DFT results

CrRh3 [P63/mmc] by r²SCAN -> net moment 0.38 μB per atom
H4NiO2Br2 [No. 12] by HSE -> net moment 0.22 μB per atom